At the HSE06 hybrid DFT level, Ca incorporated on the In sublattice (Ca_In) in wurtzite InN (space group P63mc) (remark: an unsure finite-size correction; this method missed its lab check) shows a transition level above valence band (0/-1) of 0.09 eV and a transition level below conduction band (0/-1) of 0.59 eV.
According to HSE06 hybrid DFT, the Y-Mg pair (Y_Al–Mg_Al) in alpha-Al2O3 (charge +2, spin 3/2, about C1 symmetry, nucleus: Al with 6 O at 1.83 to 2.00 Å, 1.89 Å from the atom with the most spin) (remark: the isotropic part lacks core polarization) has a principal ²⁷Al hyperfine value (smallest in size) of -7.94 MHz, a principal ²⁷Al hyperfine value (middle in size) of -8.84 MHz and a principal ²⁷Al hyperfine value (largest in size) of -9.21 MHz.
According to a collision-limit estimate on PBE0-D3(BJ), the gas-phase reaction WOF4(PH3) → WOF4 + PH3 (remark: not checked against measurements; at the collision or kT/h limit) has a log10 of an upper bound on the high-pressure rate constant in s⁻¹ (400 °C) of 13.1.
According to r2SCAN+rVV10, one triplet O2 molecule in GeS2 (amorphous) (at the bottleneck of one simulation cell, centered 2.51 Å from the nearest atom of the unperturbed glass, shortest guest–host contact O···S 3.06 Å) (remark: a learned potential made the glass; the search can miss sites where the gas takes an electron or reacts) has a length of the hop over the barrier of 6.2 Å, a largest net move of an atom of the glass in the hop over the barrier of 0.3 Å, a barrier of that single hop from its shallower side (at coarser settings) of 0.40 eV and a barrier of that single hop from its deeper side (at coarser settings) of 0.47 eV.
At the HSE06 hybrid DFT level, the Ta-Sr pair (Ta_Hf–Sr_Hf) in HfO2 (space group Pca21) (-2 charge state, S = 1/2, symmetry close to C1) (remark: the electron may be partly the host's own) shows a net spin on all the Hf atoms of 0.06 electrons, a net spin on all the O atoms of 0.23 electrons, a net spin on all the Sr atoms of 0.00 electrons and a net spin on all the Ta atoms of 0.71 electrons.
At the r2SCAN + transition-state theory level, hydrogen interstitial (H_i) in a-In-Ga-Zn-O with In:Ga:Zn = 1:3:6 (154-atom cell, configuration 4) (remark: a learned potential made the glass; not checked against measurements) shows a ratio of the proton's diffusivity to the deuteron's (at 100 °C) of 1.8 and a ratio of the proton's diffusivity to the deuteron's (at 200 °C) of 1.6.
At the LAK on r2SCAN geometries level, an In atom (neighbours O at 2.09, 2.13, 2.17, 2.32 and 2.44 Å; H at 1.79 Å; nearest metal Ga at 2.98 Å; 1.79 Å from the defect) at an O vacancy holding one H (charge 0; as H on metal; the missing O was bonded to 2 In and 1 Ga; nearest metals Ga at 1.9 Å, In at 2.3 Å, Zn at 2.7 Å, In at 2.7 Å and In at 3.6 Å) in amorphous InGaZnO4 cooled from the melt at 270 K/ps (remark: not checked against measurements; a learned potential made the glass; it may ionize in a larger cell; the isotropic part lacks core polarization; this form is never the stable one in HSE06) shows an isotropic ¹¹⁵In hyperfine coupling of 56.0 MHz, a principal ¹¹⁵In hyperfine value (smallest in size) of 48.5 MHz, a principal ¹¹⁵In hyperfine value (middle in size) of 50.9 MHz and a principal ¹¹⁵In hyperfine value (largest in size) of 68.7 MHz.
At the RPBE//r2SCAN+rVV10 level, the reaction O-H* + Si2Cl6 → O-Si(SiCl3)Cl2* + HCl (first ligand exchange; SiCl3 = trichlorosilyl) on hydroxylated rutile SnO2(110), with 4.7 terminal OH and 4.7 bridging OH per nm² (1.29 nm² cell) (remark: r2SCAN+rVV10 missed its lab check on barriers; a barrierless path may exist; sensitive to the slab's thickness) shows an activation barrier (from the adsorbed state) of 0.91 eV, a transition-state energy (relative to the separated reactants) of 1.38 eV, a reverse barrier (from the adsorbed products) of 0.52 eV and an overall barrier (largest rise from any state to a later one, desorption included) of 1.38 eV.
At the transition-state theory on rev-vdW-DF2//r2SCAN+rVV10 level, the reaction O-H* + AlMe3 → O-AlMe2* + CH4 (first ligand exchange) on OH/H-terminated Ge(100)-(2×1), one of each per dimer, with all OH groups on the same side of the dimer row (in-plane supercell area 1.28 nm²) (remark: r2SCAN+rVV10 missed its lab check on barriers) shows a log10 of the rate of crossing the barrier in s⁻¹ (from the gas at 1 Torr, per free site, 300 °C) of 4.5, a log10 of the rate of crossing the barrier in s⁻¹ (from the gas at 1 Torr, per free site, 400 °C) of 3.8, a log10 of the rate constant of crossing the barrier in s⁻¹ (from the adsorbed state, 100 °C) of 3.7, a log10 of the rate constant of crossing the barrier in s⁻¹ (from the adsorbed state, 200 °C) of 5.7, a log10 of the rate constant of crossing the barrier in s⁻¹ (from the adsorbed state, 300 °C) of 7.0 and a log10 of the rate constant of crossing the barrier in s⁻¹ (from the adsorbed state, 400 °C) of 7.9.
At the RPBE//rev-vdW-DF2 level, CuCl adsorbed on Al/Cu-terminated η2-CuAl(001) (axes b < c < a) (remark: the same calculation in rev-vdW-DF2 missed its lab check on binding energies) shows a harmonic free energy of adsorption at 10 Pa (200 °C) of -1.63 eV, a harmonic free energy of adsorption at 10 Pa (300 °C) of -1.39 eV and a harmonic free energy of adsorption at 10 Pa (400 °C) of -1.16 eV.
At the rev-vdW-DF2//r2SCAN+rVV10 level, CH4 on clean tetragonal SrTiO3(001) with an outermost TiO2 layer (intact molecule, surface coverage 0.83 nm^-2) (remark: the real surface's reconstruction is left out) shows an adsorption energy (negative if bound) of -0.19 eV.
At the HISS level, the vacancy-As pair (V_Si–As_Si) in 4H-CSi (space group P63mc) (h and k Si sites, moment 2 μB for q = +1 and 3 μB for q = 0, metastable structure for q = +1) (remark: the same atoms are lower as another defect; may be a broken-symmetry spin state; the spin is unsure) shows a mass-weighted displacement ΔQ between the charge states (+1/0) of 1.02 amu^½ Å and a largest displacement of an atom between the charge states (+1/0) of 0.14 Å.
At the HSE06 hybrid DFT level, the Na-Na pair (Na_Zn–Na_Zn) in wurtzite OZn (space group P63mc) (charge -1, spin 1/2, about Cs symmetry, nucleus: Zn with 4 O at 1.96 to 1.98 Å, 4.81 Å from the atom with the most spin, mean of 2 alike) (remark: the isotropic part lacks core polarization) shows an isotropic ⁶⁷Zn hyperfine coupling a of -0.88 MHz and an axial ⁶⁷Zn hyperfine coupling b (A∥ = a + 2b) of 0.14 MHz.
According to r2SCAN ΔSCF on r2SCAN+rVV10 geometries, a Cl atom (bonded to Ti, and to Ti of the surface; one of 3 alike) of intact adsorbed TiCl4 on clean anatase TiO2(101) (at a coverage of 0.86/nm²) (remark: its lab check passed, but had no case like this) has a core-level Cl 2p3/2 binding energy (from the vacuum level of the adsorbate-free surface, calibrated to one measured line) of 203.68 eV.
According to rev-vdW-DF2, N2H4(ads) → NH2NH(ads) + H(ads) on Mo(110) at a (CH3)3CN precoverage of 2.9 nm⁻² (slab cell with a surface area of 1.75 nm²) (remark: not checked against measurements) has a reaction energy (each species adsorbed separately) of -1.51 eV.
According to DD-PBE0, oxygen vacancy in amorphous In–Si–O (In:Si = 5:1) (EF = E_CBM, μ = ½E(O2)) (remark: a learned potential made the glass; not checked against measurements; some of its traps are shallow in r2SCAN, and may ionise in a larger cell) has a standard deviation over sites of the formation energy (charge 0) of 0.67 eV.